Computed values

We ran r2SCAN+rVV10 on In3AlAs4 (space group P-43m) (at 600 K) and found that its frequency ω at which the normalized cumulative κL reaches 50% is 38 cm-1 and its frequency ω at which the normalized cumulative κL reaches 90% is 85 cm-1.
We ran DFT (r2SCAN) on monoclinic rubidium pentahydrogen bis(phosphate) (space group C2/c) (remark: has imaginary modes) and found that its electronic part of the relative permittivity (εel) is 2.22, its RI is 1.49, its refractive index anisotropy (Δn) is 0.058, its below-gap reflectance is 0.039, its high-frequency polarizability α∞ is 12.9 Å³ per formula unit and its frequency of the highest polar LO mode is 3102 cm-1.